We ran r2SCAN+rVV10 on a single Cl adatom on Mg(0001) and found that its distance to the nearest Mg atom (at its lowest site) is 2.53 Å, its height above the clean surface's outermost atom (at its lowest site) is 1.60 Å, its magnitude of its Hirshfeld spin moment (at its lowest site) is 0.00 μB and its energy in the hcp hollow less that in the fcc hollow is -0.062 eV.